DFT results

| crystal | symmetry | case | method | vacuum work function [eV] | experimental value |
|---|---|---|---|---|---|
| orthorhombic ScRhGe(210) slab | Pnma, no. 62 | - | r²SCAN | 4.25 | - |
| Heusler MgNi2Sb(110) slab | - | without spin polarization | r²SCAN+rVV10 | 4.16 | - |
| orthorhombic La3Cu4Si4(013) slab | Immm, no. 71 | - | r²SCAN | 3.00 | - |
| Cr5Si3 | I4/mcm | (101) surface, no spin | r²SCAN | 4.57 | - |
| NbV5C3 | C2/m | (010) surface | r²SCAN+rVV10 | 3.55 | - |
| tetragonal Th5Si4(101) slab | P41212, no. 92 | - | r²SCAN | 3.72 | - |
| CsCl-type TmIr(221) slab | - | - | r²SCAN | 3.35 | - |
| tetragonal Hf3Se2(001) slab | I4/mmm, no. 139 | - | r²SCAN+D4 | 3.93 | - |
| monoclinic ZrTiSe4(001) slab | P2/m, no. 10 | - | optB86b-vdW | 5.56 | - |
| Sc2BiSe | P63/mmc | (10-10) surface | r²SCAN+rVV10 | 3.99 | - |
| hexagonal VGe2(11-21) slab | P6222, no. 180 | - | r²SCAN | 4.34 | - |
| tetragonal ZnSnBi2(110) slab | I-42d, no. 122 | - | r²SCAN+rVV10 | 4.35 | - |
| triclinic Fe3Ga3Si2(01-2) slab | P-1, no. 2 | - | r²SCAN | 4.53 | - |
| Ni2FeO4 | Fd-3m | (310) surface | r²SCAN | 5.68 | - |
| orthorhombic MgCoGe2(001) slab | Cmcm, no. 63 | without spin polarization | r²SCAN | 4.13 | - |
| rock-salt ThC(100) slab | Fm-3m, no. 225 | - | r²SCAN | 2.86 | - |
| orthorhombic Zr3RuO(001) slab | Cmcm, no. 63 | - | r²SCAN | 3.30 | - |
| orthorhombic BaPd3Si(010) slab | Imma, no. 74 | - | r²SCAN+rVV10 | 2.40 | - |
| tetragonal TiNb7(116) slab | I4/mmm, no. 139 | - | LDA | 4.38 | - |
| rhombohedral InSnTe2(11-26) slab | R-3m, no. 166 | - | r²SCAN+rVV10 | 4.38 | - |
| cubic V3Co(111) slab | Pm-3n, no. 223 | without spin polarization | r²SCAN | 3.89 | - |
| GaPb2Sb | I-42d | (103) surface | r²SCAN+rVV10 | 4.11 | - |
| triclinic ScTi9N9(-121) slab | P-1, no. 2 | - | r²SCAN | 2.70 | - |
| Ta | P63/mmc | (11-20) surface | r²SCAN | 3.57 | Ta (phase not stated): work function 4.1 eV (average of many determinations) |
| orthorhombic Ca2Pt8P(140) slab | Amm2, no. 38 | - | r²SCAN | 4.62 | - |
| cubic Zr3PbC(111) slab | Pm-3m, no. 221 | - | r²SCAN+rVV10 | 3.91 | - |
| NdPd2Ge | Pnma | (110) surface | r²SCAN | 3.78 | - |
| eta-Fe5Si3(11-22) slab | - | - | r²SCAN | 4.61 | - |
| orthorhombic Zr2Se(102) slab | Pnma, no. 62 | - | r²SCAN | 3.38 | - |
| orthorhombic GdTh5(131) slab | Cmmm, no. 65 | - | r²SCAN | 3.57 | - |
| ZrRuSi | P-62m | (10-11) surface | r²SCAN | 3.60 | - |
| tetragonal MgTiGa2(102) slab | P4/mmm, no. 123 | - | r²SCAN | 4.14 | - |